According to r2SCAN with HSE06 band edges, a V_{O} center in Ba2(BO3)Br (space group P-3m1) (at the allowed chemical potentials that minimize its formation energy) (remark: further charges may be stable) has an E_form (EF at midgap) of 0.35 eV.
According to r2SCAN with HSE06 band edges, Sr on K's site in KSrCoH6 (space group F-43m) (in equilibrium with the phases into which the crystal would decompose) (remark: further charges may be stable) has an E_form (EF at midgap) of -1.73 eV.
At the r2SCAN with HSE06 band edges level, a Mg_{Cu} center in stannite-type Cu2HgSnS4 (at the allowed chemical potentials that minimize its formation energy) shows an E_form (EF at midgap) of 0.40 eV.
According to r2SCAN with HSE06 band edges, O on P's site in BeSnP2 (space group I-42d) (in the growth that favours it most) (remark: further charges may be stable) has an E_form (EF at midgap) of 3.31 eV.
At the r2SCAN+rVV10 with HSE06 band edges level, a H_{i} center in CdSiSb2 (space group I-42d) (at the allowed chemical potentials that minimize its formation energy) shows an E_form (EF at midgap) of 1.42 eV.
At the r2SCAN+rVV10 with HSE06 band edges level, a Te_{Zn} center in CdZnTe2 (space group Cm) (2a (0.75, 0, 0.42), allowed μi giving the lowest defect ΔHf) shows an E_form (EF at midgap) of 1.27 eV.
At the r2SCAN+rVV10 with HSE06 band edges level, a H_{i} center in Bi3SbTe6 (space group R-3m) (at the allowed chemical potentials that minimize its formation energy) (remark: further charges may be stable) shows an E_form (EF at midgap) of 1.54 eV.
At the r2SCAN with HSE06 band edges level, a Sb_{As} center in tetragonal arsenic pentoxide (Wyckoff 4a, (x, y, z) = (0.1, 0.1, 0), μi fixed by the compound's decomposition products) shows an E_form (EF at midgap) of 0.26 eV.